Simulation summary

Crystal & Space group & Case & Method & Computed smallest valence-to-conduction band gap at the same k-point [eV] \\
\hline
SrCdO₂ & P3₁21 & - & r²SCAN+D4 & 1.959 \\
ScInW2O8 & P-3m1 & at 2 GPa & CAM-B3LYP & 7.086 \\